[scalar-relativistic CCSD(T)] an isolated pair of neutral S and Ta atoms, lowest electronic state found, head-on collision, by centre-of-mass energy (remark: not checked against measurements; lacks spin-orbit coupling, which matters here; less sure, as one determinant describes the pair poorly): distance of closest approach at 100 eV = 1.048 angstrom